- amorphous phase of LaAlO3, reaction La-O + HCl → La-Cl + H-O of one molecule with one La-O bond, at one 2.7 Å bond picked as typical, with the attacked La bonded to 7 O, and the leaving O to 2 Al and 2 La at angles of 77°, 92° and 134° to the bond: r2SCAN+rVV10 (remark: this method missed its lab check on reaction energies; a learned potential made the glass; other bonds change too; the search is unsure in glasses with a metal; the molecule falls apart with no barrier; the attacked bond doesn't fully break; includes a lasting rearrangement of the glass) Gibbs free energy of reaction at 25 °C with each gas at 1 bar 0.18 eV, Gibbs free energy of reaction at 400 °C with each gas at 1 bar 0.76 eV, Gibbs free energy of reaction at 900 °C with each gas at 1 bar 1.50 eV